Calculated properties

compound, space group, system, functional, remark, result, lab value
InGaS2Se, "Cmc21, no. 36", -, DFT (LDA), doubtful: it includes the strain energy of another functional's geometry, ΔE_f -0.66 eV atom⁻¹, -
rhombohedral lanthanum aluminum oxide, -, "Ta dopant on an Al site (TaAl), 1 of 8 replaced", mBEEF, doubtful: it includes the strain energy of another functional's geometry, substitution energy E_sub 4.60 eV, -
SbTaO4, "Pnna, no. 52", "N dopant on an O site (NO) (2-fold site), dopant: N, 3.12%", SOGGA11-X, -, theoretical largest energy gap near the Fermi level 3.871 eV; theoretical electronic gap between occupied and empty levels 3.871 eV; net spin magnetisation per cell 1 Bohr magnetons; highest spin moment of any atom 0.572 Bohr magnetons, undoped SbTaO4 (phase not stated): band gap = 3.7 eV (powder)
ordered Ta0.8Nb0.2N, "Cm, no. 8", "vanadium dopant on a Ta site (site 3 of 4), 1 of 12 replaced", DFT-HSE06, -, electronic DOS in a window of about ±0.4 eV centered on the Fermi energy 0.030 states/eV per atom, -
arsenopyrite-type FeAsSe(010), -, 8.7 Å thick film, DFT (LDA), doubtful: it includes the strain energy of another functional's geometry, E_surf 1.42 J/m2, -
Ta2Nb5, R-3m, -, PET-MAD-S 1.6 (machine-learned potential), -, cell volume per atom 18.2 Å³/atom, -
Hf4NbC2N3, "Cm, no. 8", "neutral Hf monovacancy (VHf) (site 2 of 4), 30-site supercell, all Δμ = 0 relative to the elemental phases", PET-OMAD-S (machine-learned potential), -, defect formation energy 4.35 eV, -
HfNb2N(100), "P4/nmm, no. 129", 6.5 Å thick film, DFT-HSE06, doubtful: it includes the strain energy of another functional's geometry, E_surf 2.54 J/m2, -
FeCoPt3Ni4, "Cm, no. 8", -, HSE12, -, electronic DOS in a window of about ±0.4 eV centered on the Fermi energy 0.267 states/eV per atom; spin polarization ratio near the Fermi energy -22.83 %; highest spin moment of any atom 3.733 Bohr magnetons; energy relative to the composition-weighted average of Co2Pt3Ni4 and Fe2Pt3Ni4 in their C2/m forms -9.579 meV/atom, -
RbNaO(100), "P4/nmm, no. 129", 6.1 Å thick film, SCAN, doubtful: it includes the strain energy of another functional's geometry, E_surf 0.51 J/m2, -
Zr4NiGa, "I422, no. 97", "Mn dopant on a Ni site (MnNi), 1 of 4 replaced", DFT-PBEsol, -, substitution energy E_sub 0.96 eV, -
MgSc3Ir2(110), "P4/mmm, no. 123", 6.6 Å thick film, DFT-r2SCAN, doubtful, electronic DOS in a window of about ±0.2 eV centered on the Fermi energy 0.860 states/eV per atom, -
Be2Ge2PSb3, "C2, no. 5", -, DFT-PBEsol, -, isotropic shear modulus μ (Hill approximation) 41.58 GPa; Young's modulus (Voigt–Reuss–Hill average) 102.5 GPa; largest normal-mode wavenumber at the simulation cell's Brillouin-zone center 581.0 1/cm; polycrystalline Poisson's ratio ν (Hill average) 0.233; polycrystalline longitudinal sound velocity 4.847 km s⁻¹; aggregate shear-wave velocity V_S 2.860 km s⁻¹, -
BaHfAs2, "P63/mmc, no. 194", -, DFT-PBEsol, -, electronic DOS in a window of about ±0.2 eV centered on the Fermi energy 0.197 states/eV per atom; isotropic shear modulus μ (Hill approximation) 39.07 GPa; Young's modulus (Voigt–Reuss–Hill average) 98.83 GPa; elastic stiffness constant C11 102.5 GPa; elastic stiffness constant C12 45.25 GPa; elastic stiffness constant C13 52.83 GPa, -
Co3Ga(100), "I4/mmm, no. 139", 5.4 Å thick film, DFT-HSE06, -, theoretical band-gap energy 0.00 eV, -
SrLa2Cu6(10-10), "P6/mmm, no. 191", 12.8 Å thick film, BEEF-vdW, -, work function φ 3.48 eV, -
Y2Sc6O, "Fm-3m, no. 225", -, DFT-r2SCAN, -, electronic DOS in a window of about ±0.4 eV centered on the Fermi energy 1.452 states/eV per atom, -
Ru2Ni2Cu3(11-20), "R3m, no. 160", 3.9 Å thick film, DFT-PBEsol, -, electronic DOS in a window of about ±0.2 eV centered on the Fermi energy 1.298 states/eV per atom; spin polarization ratio near the Fermi energy -19.37 %, -
Ti4Ta4W3, "C2/m, no. 12", -, r²SCAN+SOC, -, electronic DOS in a window of about ±0.4 eV centered on the Fermi energy 1.038 states/eV per atom, -
RhZn2Ga, P63/mmc, "(0001) surface, 11.9 Å film", PET-MAD-S 1.6 (machine-learned potential), -, E_surf 1.26 J/m2, -
AgCoCl3, -, "neutral Co monovacancy (VCo) in a sheet, periodic cell with 20 atoms", DFT-HSE06, not the ground state; doubtful, electron affinity χ 7.19 eV, -
InGa2P2Sb(010), "Imm2, no. 44", 8.2 Å thick film, DFT-PBEsol, -, ionisation energy 4.36 eV, -
Rb2MoBr5I, "I4mm, no. 107", "neutral I antisite on the Br site (IBr) (5-fold site), 36-site supercell, all Δμ = 0 relative to the elemental phases", DFT-HSE06, doubtful: it includes the strain energy of another functional's geometry, defect formation energy 0.53 eV, -
AuCuIn, -, "(001) surface slab, film thickness ~14 Å, plane indexed on the ordered lattice, Pd replacing the outermost In atoms", DFT-PBEsol, -, mean distance to the closest neighbouring atom 2.634 Å; thickness t measured between outermost atomic centres 10.12 Å; shortest interatomic distance between a substituted site and the remainder of the film 2.584 Å, -